DFT-PBE gives rhombohedral zirconium aluminum carbide (Zr3Al4C6) in R-3m a ΔHf of -0.45 eV/atom.
DFT-HSE06 predicts that rhombohedral potassium bismuth iron oxide (KBi2FeO6) in R3 has a ΔHf of -1.19 eV/atom.
DFT-r2SCAN predicts that tetragonal Ba3N2O6Zr3 in P4/mmm has a ΔHf of -2.94 eV/atom.
DFT-r2SCAN gives tetragonal HfTi2Al intermetallic in P4/mmm a ΔHf of -0.24 eV/atom.
DFT-r2SCAN gives tetragonal scandium niobium germanide (ScNbGe) in P4/nmm a ΔHf of -0.72 eV/atom.
DFT-r2SCAN predicts that Na2Ni(SO4)F2 in C2/m has a ΔHf of -2.02 eV/atom.
DFT-r2SCAN gives rhombohedral Cs3K4Pb8 intermetallic in R-3m a ΔHf of -0.32 eV/atom.
DFT-r2SCAN gives monoclinic bismuth copper manganese oxide (Bi2CuMnO6) in P21/c a ΔHf of -1.36 eV/atom.
DFT-r2SCAN predicts that rhombohedral aluminum fluoride (AlF3) in R32 has a ΔHf of -3.84 eV/atom. As measured, AlF3 (R-3c) has a formation enthalpy of -1510.4 kJ/mol (single crystal, 298.15 K, fluorine combustion calorimetry).
DFT-HSE06 predicts that cubic barium iron tungsten oxide (Ba2FeWO6) in Fm-3m has a ΔHf of -2.54 eV/atom.
r2SCAN+rVV10 gives orthorhombic barium iron arsenide (Ba2FeAs2) in Ibam a ΔHf of -0.99 eV/atom.
DFT-PBE predicts that orthorhombic LiCaBi intermetallic in Pnma has a ΔHf of -0.82 eV/atom.
DFT-r2SCAN predicts that orthorhombic Ti3Mo intermetallic in Immm has a ΔHf of -0.05 eV/atom.
DFT-r2SCAN gives orthorhombic cobalt palladium germanide (CoPdGe2) in Pmc21 a ΔHf of -0.25 eV/atom.
r2SCAN+rVV10 gives Na2MgF4 in I4/mmm a ΔHf of -3.32 eV/atom.
DFT-r2SCAN gives tetragonal titanium aluminum germanide (TiAl2Ge) in I-4m2 (ISPIN = 1) a ΔHf of -0.36 eV/atom.
DFT-r2SCAN predicts that hexagonal LaAuAl intermetallic in P-6m2 has a ΔHf of -0.78 eV/atom.
r2SCAN+U predicts that Na2MnCl6 in P21/c has a ΔHf of -1.49 eV/atom.
DFT-r2SCAN gives rhombohedral vanadium oxide (VO2) in R-3 a ΔHf of -2.51 eV/atom. Experimentally, V2O4 (α, P21/c) has a formation enthalpy of -341.1 kcal/mol (298 K).
r2SCAN+rVV10 gives monoclinic rubidium potassium lutetium bromide (Rb2KLuBr6) in P21/c a ΔHf of -2.06 eV/atom.
r2SCAN+rVV10 gives C2Cl4F2 in C2/m a ΔHf of -0.79 eV/atom.
DFT-r2SCAN predicts that rhombohedral B3P in R-3m has a ΔHf of -0.12 eV/atom.
DFT-PBE predicts that hexagonal tantalum manganese silicide (TaMnSi) in P-62m has a ΔHf of -0.56 eV/atom.
DFT-PBE gives CuBr2Cl4 in C2/m a ΔHf of -0.24 eV/atom.